Computed values

When a free-standing 0.71 nm thick (111) film of silver [Fm-3m, #225] (3 atomic layers, with 6.9 O atoms/nm² adsorbed in an ordered layer on the top face) is calculated with r2SCAN (remark: not checked against measurements; magnetic here, unlike the bulk, perhaps spuriously), the adsorption energy per O atom relative to ½ O2 (negative = bound, no ZPE) is -0.06 eV.
When a free-standing 0.68 nm thick (112) film of NbAs [I41md] (6 atomic layers, unlike faces with the top one Nb-terminated, with 3.2 O atoms/nm² adsorbed in an ordered layer on the top face) is calculated with r2SCAN (remark: not checked against measurements; magnetic here, unlike the bulk, perhaps spuriously), the adsorption energy per O atom relative to ½ O2 (negative = bound, no ZPE) is -4.26 eV.